Computed values

compound & space group & case & method & remark & result \\
\hline
WTiSiGe3 & C2 & - & DFT-r2SCAN & - & a-axis length 4.832 Å; lattice constant b 8.680 Å; cell length c 4.939 Å; density 8.776 g cm⁻³; ⟨d_NN⟩ 2.551 Å; interaxial angle β in the conventional cell 119.2 degrees \\
ScSeS & No. 12 & (001) facet, d_slab = 10.1 Å & DFT-HSE06 & - & calculated band gap E_g 1.9 eV \\
ordered K0.5Na0.5NbS3 & No. 8 & - & DFT-PBEsol & doubtful: the gap is so narrow that the bands may be crossed or inverted & calculated band gap E_g 0.0 eV \\
Ni2Pd2Fe6CoMn & No. 6 & - & DFT (LDA) & doubtful & net magnetization 1.2 μB/atom \\
ZrSrSe3 & No. 62 & (010) facet, d_slab = 7.9 Å & DFT-PBEsol & - & surface energy per unit area 0.6 J/m² \\
beta-MoGe2 & I4/mmm & Re substituting for Ge, 1 in 18 & MS2 & doubtful: it includes the strain energy of another functional's geometry & substitution energy E_sub 3.1 eV \\
Zn2Ag2TeO6 & No. 12 & (010) facet, d_slab = 9.2 Å & DFT-r2SCAN & - & IP 5.3 eV \\
HfPtZn & Cmcm & (100) surface, 6.5 Å film & SG4 & - & work function φ 4.4 eV \\
ordered Hf0.75Zr0.25Sb0.5As0.5 & No. 156 & neutral vacant Sb site (VSb) (next to 6 Hf), 32-atom supercell, referenced to the pure elements & DFT-HSE06 & doubtful: it includes the strain energy of another functional's geometry & formation energy E_f 4.0 eV \\
PtCo2V & No. 123 & neutral vacant vanadium site (Va(V)), 32-atom supercell, referenced to the pure elements & DFT-PBEsol & doubtful & formation energy E_f 2.7 eV \\
ilmenite TiSnO3 & - & nanosheet, 1L & MS2 & - & IP 5.7 eV \\
AgPd4La2Sb3 & No. 21 & Bi incorporated on the Sb sublattice (BiSb) (5-fold site), 1 out of 9 & DFT-HSE06 & - & N(E) within ~0.4 eV of E_F 0.293 states/eV per atom \\
ZnPd2Fe & No. 123 & (110) facet, d_slab = 5.9 Å & DFT-PBEsol & - & N(E) within ~0.2 eV of E_F 0.648 states/eV per atom; spin polarization around the Fermi energy -57.80 %; largest atomic spin magnetic moment 3.261 Bohr magnetons \\
CaSrNI & No. 187 & - & DFT-r2SCAN & - & calculated largest eigenvalue gap in the neighborhood of the Fermi level 2.531 eV; calculated HOMO-LUMO energy gap ΔE_HL 2.531 eV \\
Zr4O4Te3S & I4mm & - & rev-vdW-DF2 & - & enthalpy of formation -2.4 eV atom⁻¹ \\
CaLa5 & P4/mmm & - & MACE-MPA-0 (machine-learned potential) & - & bulk modulus B_0 25 GPa \\